Computed values

[ωB97M-V/SMD//B3LYP-D4 with 12 explicit outer waters] aqueous [Ru(C2H3O2)2(OH)(H2O)3], octahedral, doublet, ligand bound by 2 carboxyl O; ligand, in any protonation state: acetate: total intrinsic atomic orbital (IAO) charge on the outer waters = 0.01 e
[ωB97M-V/SMD//B3LYP-D4 with 12 explicit outer waters] aqueous [Ru(C2H3O2)3(H2O)3], octahedral, doublet, ligand bound by 3 carboxyl O; ligand, in any protonation state: acetate: total intrinsic atomic orbital (IAO) charge on the outer waters = 0.00 e
[ωB97M-V/SMD//B3LYP-D4 with 12 explicit outer waters] monoanion [Cu(C7H5O3)(OH)]⁻ in water solution, linear, singlet, ligand bound by 1 carboxyl O, protonated at phenolic O; ligand, in any protonation state: salicylate: total intrinsic atomic orbital (IAO) charge on the outer waters = -0.34 e
[ωB97M-V/SMD//B3LYP-D4 with 12 explicit outer waters] monoanion [WO2(C2H3O2)2(OH)(H2O)]⁻ in water solution, octahedral, singlet, ligand bound by 2 carboxyl O; ligand, in any protonation state: acetate: total intrinsic atomic orbital (IAO) charge on the outer waters = -0.20 e
[ωB97M-V/SMD//B3LYP-D4 with 12 explicit outer waters] [Ge(C7H4O3)(OH)4]²⁻ in aqueous solution, octahedral, singlet, ligand bound by 1 carboxyl O and 1 phenolic O; ligand, in any protonation state: salicylate: total intrinsic atomic orbital (IAO) charge on the outer waters = -0.66 e
[ωB97M-V/SMD//B3LYP-D4 with 12 explicit outer waters] [VF5(OH)]²⁻ in aqueous solution, octahedral, spin multiplicity 2: total intrinsic atomic orbital (IAO) charge on the outer waters = -0.35 e
[ωB97M-V/SMD//B3LYP-D4 with 12 explicit outer waters] monoanion [AsO(C2H3O2)2(OH)2]⁻ in water solution, trigonal bipyramidal, singlet, ligand bound by 2 carboxyl O; ligand, in any protonation state: acetate: total intrinsic atomic orbital (IAO) charge on the outer waters = -0.37 e
[ωB97M-V/SMD//B3LYP-D4 with 12 explicit outer waters] aqueous [Ru(NO3)2(OH)(H2O)3] complex, octahedral, doublet, ligand bound by 2 O; ligand, in any protonation state: nitrate: total intrinsic atomic orbital (IAO) charge on the outer waters = 0.15 e
[ωB97M-V/SMD//B3LYP-D4 with 12 explicit outer waters] [Co(C3H4N2)(OH)(H2O)4]2+ (solvent: water), octahedral, singlet, ligand bound by 1 ring N, protonated at ring N; ligand, in any protonation state: imidazole: total intrinsic atomic orbital (IAO) charge on the outer waters = 0.53 e
[ωB97M-V/SMD//B3LYP-D4 with 12 explicit outer waters] aqueous [Ti(C6H5O)(OH)(H2O)4]²⁺, octahedral, singlet, ligand bound by 1 phenolic O; ligand, in any protonation state: phenolate: total intrinsic atomic orbital (IAO) charge on the outer waters = 0.77 e
[ωB97M-V/SMD//B3LYP-D4 with 12 explicit outer waters] [Bi(C2H3N3)2(H2O)6]³⁺ complex in water, square antiprismatic, singlet, ligand bound by 2 ring N, protonated at ring N ×2; ligand, in any protonation state: 1,2,4-triazole: total intrinsic atomic orbital (IAO) charge on the outer waters = 0.59 e
[ωB97M-V/SMD//B3LYP-D4 with 12 explicit outer waters] aqueous [Ru(C2H6O7P2)(H2O)4] complex, octahedral, singlet, ligand bound by 2 phosphoryl O, protonated at alcohol O and phosphoryl O ×2; ligand, in any protonation state: 1-hydroxyethane-1,1-diphosphonate: total intrinsic atomic orbital (IAO) charge on the outer waters = 0.19 e
[ωB97M-V/SMD//B3LYP-D4 with 12 explicit outer waters] [Hf(C10H14N2O8)(H2O)2]2+ (solvent: water), square antiprismatic, singlet, ligand bound by 2 amine N and 4 carboxyl O, protonated at carboxyl O ×2; ligand, in any protonation state: ethylenediaminetetraacetate: total intrinsic atomic orbital (IAO) charge on the outer waters = 0.58 e
[ωB97M-V/SMD//B3LYP-D4 with 12 explicit outer waters] aqueous [Sc(C6H5O7)(H2O)4] complex, pentagonal bipyramidal, singlet, ligand bound by 1 alcohol O and 2 carboxyl O, protonated at carboxyl O; ligand, in any protonation state: citrate: total intrinsic atomic orbital (IAO) charge on the outer waters = 0.18 e
[ωB97M-V/SMD//B3LYP-D4 with 12 explicit outer waters] aqueous [Ru(NO3)(OH)3(H2O)2] complex, octahedral, triplet, ligand bound by 1 O; ligand, in any protonation state: nitrate: total intrinsic atomic orbital (IAO) charge on the outer waters = 0.15 e
[ωB97M-V/SMD//B3LYP-D4 with 12 explicit outer waters] aqueous [Ti(C2H6O7P2)(H2O)4]⁺, octahedral, doublet, ligand bound by 2 phosphoryl O, protonated at alcohol O and phosphoryl O ×2; ligand, in any protonation state: 1-hydroxyethane-1,1-diphosphonate: total intrinsic atomic orbital (IAO) charge on the outer waters = 0.48 e
[ωB97M-V/SMD//B3LYP-D4 with 12 explicit outer waters] aqueous [Fe(H3SiO4)(OH)(H2O)4] complex, octahedral, quintet, ligand bound by 1 O, protonated at O ×3; ligand, in any protonation state: silicate: total intrinsic atomic orbital (IAO) charge on the outer waters = 0.06 e